Simulation summary

[r²SCAN+rVV10] HfS3 [Cmcm]: energy above hull = 8 meV/atom, cohesive energy = 5.36 eV/atom, density = 5.47 g/cm³, formation energy with spin-orbit coupling = -1.382 eV/atom; vs measured: HfS3 (P21/m): density = 5.7 g/cm³